Task: estimate the DFT-r2SCAN result for NaCuF5 (C2/c).
Answer: computed band gap 0.85 eV

Q: What does DFT-HSE06 give for NiSiAsO (P4/nmm)?
A: The computed band gap is 0.00 eV.

Q: What does DFT-r2SCAN give for MnNiRh4Ga2 (P4/mmm)?
A: The computed band gap is 0.00 eV.

Q: What does DFT-r2SCAN give for NdAuGe (P63mc) (remark: 4f levels left out)?
A: The computed band gap is 0.00 eV.

Q: What does DFT-HSE06 give for RbAlP2S7 (C2)?
A: The computed band gap is 3.68 eV.

Q: What does DFT-HSE06 give for YVPt2Sn2 (Pmn21)?
A: The computed band gap is 0.83 eV.

Q: What does DFT-HSE06 give for ordered InSe0.75S0.25 (P63mc)?
A: The computed band gap is 1.28 eV.

Q: What does DFT-HSE06 give for Na2CaZnBi2 (Pmc21)?
A: The computed band gap is 0.00 eV.

Q: What does DFT-HSE06 give for beta-LiErO2 (remark: 4f levels left out)?
A: The computed band gap is 5.80 eV.

Q: What does r2SCAN+rVV10 give for C6ON4 (P21/c)?
A: The computed band gap is 4.74 eV.

Q: What does DFT-HSE06 give for LuCo(CO3)2 (R-3)?
A: The computed band gap is 2.15 eV.

Task: estimate the r2SCAN+U result for Cd5V3O(PO4)6 (C2/c).
Answer: computed band gap 1.66 eV